Q: What does DFT-r2SCAN give for C3GeSiSn (space group Cm)?
A: The average nearest-neighbor distance around C (CN = 4) is 1.915 Å.